Calculated properties

cubic CaTiO3 (space group Pm-3m) by AM05 -> wavenumber of the lowest-lying optical phonon at the Brillouin zone centre (negative if imaginary) -144.6 cm⁻¹
hafnium disulfide (HfS₂) (space group P3̄m1), at the lattice parameters of HfSe₂ by optB88-vdW -> wavenumber of the lowest-lying optical phonon at the Brillouin zone centre (negative if imaginary) 125.6 cm⁻¹
Si (space group Ia-3), at 4.5 GPa by EDIP (force field) -> wavenumber of the lowest-lying optical phonon at the Brillouin zone centre (negative if imaginary) 83.05 cm⁻¹
Cd₄S₃Te (space group P3m1), -3.6% (0001) biaxial strain, out-of-plane dimension fixed by Stillinger-Weber (force field) -> wavenumber of the lowest-lying optical phonon at the Brillouin zone centre (negative if imaginary) 49.90 cm⁻¹